[PBEsol] ZrPtSe3Te, sheet, +1% biaxial strain in its plane: E_vac − E_F = 4.62 eV
[LDA] TiSeTe, 2D slab, in the unit cell of HfSeTe (remark: doubtful): E_vac − E_F = 5.12 eV
[PBE] TiVS4, sheet, on the lattice of HfVS4: E_vac − E_F = 5.95 eV
[AM05] Mn2GeO2, 2D slab: E_vac − E_F = 4.38 eV
[rVV10] carbon (C), 2D slab, in-plane strain: -3%, biaxial: E_vac − E_F = 4.02 eV
[PBEsol] tantalum disulphide (TaS2), 2D slab, in-plane strain: +2%, biaxial: E_vac − E_F = 6.02 eV
[AM05] TaAsCl, 2D slab, +3.2% uniaxial strain along the shortest lattice vector (remark: doubtful: the cells may differ in a second way, such as a distortion that only some of them made, so their differences needn't come from the stated change): E_vac − E_F = 5.06 eV
[PBE] germanium (Ge), 2D slab: E_vac − E_F = 4.69 eV
[PBEsol] GeSb2SeTe3, 2D slab, in-plane strain: +3%, biaxial (remark: doubtful): E_vac − E_F = 5.23 eV
[HSEsol] GaAgSSe, 2D slab, in the unit cell of InGaSSe (remark: doubtful: this k-mesh is coarse for a metal): E_vac − E_F = 5.00 eV
[vdW-DF2] SnHfSe4, 2D slab: E_vac − E_F = 6.10 eV
[r2SCAN] NbSSe, 2D slab, in-plane uniaxial ε = +1.5%, ⊥ shortest lattice translation, other dimensions kept constant (remark: doubtful): E_vac − E_F = 5.83 eV
[r2SCAN] tungsten(IV) sulfide (WS2), 2D slab: E_vac − E_F = 5.87 eV
[r2SCAN] TiSTe, 2D slab: E_vac − E_F = 5.07 eV
[LDA] YCI, sheet, +2.25% uniaxial strain along a shortest lattice vector: E_vac − E_F = 4.67 eV
[rSCAN] Nb3Se4, 2D slab: E_vac − E_F = 5.39 eV
[PBE] SnGeTe4, 2D slab: E_vac − E_F = 5.05 eV
[PBE+rVV10L] MoTaSe4, 2D slab, in-plane strain: -2.4%, biaxial: E_vac − E_F = 5.40 eV
[PBE] ZrHfSe2Te2, 2D slab, +1.5% uniaxial strain along the shortest lattice vector: E_vac − E_F = 4.94 eV
[PW91] SnZrTe4, 2D slab: E_vac − E_F = 5.31 eV
[LDA] BSb, sheet: E_vac − E_F = 4.08 eV
[LDA] Ge3S2Te3Se, 2D slab, in the unit cell of Sn3S2Te3Se (remark: doubtful): E_vac − E_F = 5.59 eV
[LDA] GeSb2Se4, 2D slab, +2% in-plane uniaxial strain perpendicular to the shortest lattice vector (remark: doubtful): E_vac − E_F = 4.94 eV
[PBE+SOC] TiZr3Se4Te4, 2D slab (remark: doubtful): E_vac − E_F = 4.85 eV